Q: What does r²SCAN+U and HSE06 give for SnWF5 (space group C2/c, monoclinic) (remark: has imaginary modes)?
A: The optical permittivity ε_opt is 2.98, the index of refraction is 1.73, the n_max − n_min is 0.087, the reflectance R (hν < E_g) is 0.071, the electronic polarizability is 10.0 Å³ per formula unit and the max. polar LO freq. is 542 1/cm.